First-principles data

InAlP2 [P-4m2], interstitial Si by r2SCAN with HSE06 band edges (remark: a lower state may be missing) → E(0/+2) - E_VBM 1.18 eV, E_CBM - E(0/+2) 1.09 eV
Mo(110) with no preadsorbed species, band of the Mo-C stretch of CH3 bonded to Mo and Si (mixed with the skeletal bend at Si bonded to three C and three Mo; one mode per cell) at the reacting site after the step SiHMe3 → SiMe3* + H*, supercell cross-section 1.1 nm² by rev-vdW-DF2 (remark: the product may have lower forms) → average length of the stretching bonds 2.628 Å
Si substituting for Cu at the coincidence interface of Al-terminated θ-CuAl2(001) with N-terminated WC-type TaN(0001), substituting on the most open Cu site, one solute atom per 1.08 nm², matched at 3:15 surface cells, rotated by 15°, TaN strained by 0.1% and -3.7% by r2SCAN (remark: not checked against measurements; an idealized interface, with no sites tried inside the TaN) → E_seg vs. substitutional solute in bulk CuAl2 (E_seg < 0: segregation favored) -0.21 eV
SiH2Cl2 adsorbed on fluorinated anatase TiO2(001), with 4.7 terminal F per nm², coverage 0.78 per nm², intact by HSE06-D3//r2SCAN+rVV10 (remark: not checked against measurements; partly dissociated, with a bond stretched by over 18%; the real surface's reconstruction is left out; at best metastable, as a reacted form is lower in r2SCAN+rVV10) → adsorption energy E_ads (negative = exothermic) -0.91 eV
bare (111)-oriented palladium surface, ordered monolayer of the phosphonic acid C4H11O3P (R-PO(OH)2 → RPO3H* + ½ H2, R = butyl) by r2SCAN+rVV10 on rev-vdW-DF2 geometries (remark: not checked against measurements; r2SCAN+rVV10's magnetism here may be an artefact; a small difference, which magnifies errors) → differential reaction energy per molecule from 3.81 to 4.36 molecules/nm² (negative = favorable) -0.8 eV, differential reaction energy per molecule from 4.36 to 5.09 molecules/nm² (negative = favorable) -1.0 eV
Mo/o-HfO2/Mo stack in short circuit ((001)-oriented Pca2_1 film, (110)-oriented metal), 8 cation planes thick, bcc Mo strained to fit the film, abrupt single-domain model, polarization counted from cubic fluorite, with 1/2 O added and 1/2 H added for each outermost cation at its top interface, polarized away from the top interface by r2SCAN+rVV10 (remark: the same calculation in HSE06 missed its lab check) → Schottky barrier for electrons ΦBn (P away from the contact) 1.96 eV, electron Schottky barrier height with polarization pointing toward the interface 2.37 eV, hole injection barrier at the electrode from which the polarization points away 3.01 eV, EF − EV at the interface that the polarisation points towards 2.60 eV
rearranged form of bare C54-TiSi2(001), after adsorbing 15.3 O per nm², removal of one surface atom as Ti(g), 1.57 nm² cell by r2SCAN+rVV10 (remark: not checked against measurements; a rebuilt layer, which a real surface needn't reach; an upper bound) → E_removal (easiest site found, any ligands from the surface) 6.94 eV
bare Ni(111) facet, reaction Ti(NMe2)4 → Ti(NMe2)3* + NMe2* (dissociative adsorption), periodic surface cell, 0.83 nm² by r2SCAN+rVV10 (remark: not checked against measurements) → energy of adsorption before reaction, with negative values for bound states -2.46 eV, overall reaction energy, from the separated reactants to the product -2.43 eV, reaction energy at the most stable site found, from separated reactants to product -2.49 eV
C-type O3Y2, pair made of Y-site Si and Y-site Ge (Si_Y–Ge_Y), charge -2, C1 symmetry, local vibrational mode: the 3rd highest of 3, mainly a stretch of O-Si by r2SCAN (remark: its lab check passed, but had no case like this) → change in harmonic wavenumber when the defect's silicon-28 atom is replaced by silicon-30 -4.7 1/cm, harmonic wavenumber shift Δν for ¹⁸O-for-¹⁶O substitution at one oxygen atom 1.70 Å from the defect's silicon -18.6 1/cm
GaN, pair made of a Ga vacancy and Ga-site In (V_Ga–In_Ga), charge -1, spin 1, about Cs symmetry, nucleus: N with 3 Ga at 1.92 to 1.93 Å, with the most spin, mean of 2 alike by DD-PBE0 on HSE06 geometries → ¹⁴N isotropic hyperfine coupling constant 17.4 MHz, axial part b of the ¹⁴N hyperfine interaction (A∥ = a_iso + 2b) 18.4 MHz, CQ(¹⁴N) 3.77 MHz, ∫(ρ↑ − ρ↓) dV over the atom's Voronoi cell 0.802 electrons
monoclinic ZrO2 [P21/c], interstitial N, net spin 1 μB at charge 0 and 0 μB at charge -1, in a metastable form at charge 0 by DD-r2SCAN (remark: one charge is never the lowest (negative U); the host also self-traps holes; such values missed their lab check) → full width at half maximum of the emission band at 0 K for hole capture at charge -1 0.59 eV
α-cristobalite SiO2(101) surface with 4.9 single silanol groups per nm², band of the symmetric C-H stretch of CH3 bonded to C (one mode per cell) at the reacting site before the step O-Ru(EtCp)* + N2H4 → O-Ru(NHNH2)* + EtCpH (earlier: Ru(EtCp)(dmpd) binds at O-H and loses dmpd as Hdmpd; dmpd = 2,4-dimethylpentadienyl), supercell cross-section 1.6 nm² by PBEsol (remark: not checked against measurements; another conformer than in r2SCAN+rVV10) → IR band intensity per simulation cell (electric field along the surface normal) 0.0 km/mol